First-principles data

With r²SCAN, we obtain for the (101̄1) surface plane of Zr₃Al₄C₆ (zirconium aluminum carbide) (R3̄m) (outermost layer C, subsurface Zr and Al) an outer atoms move out from slab middle (C) of -0.35 Å.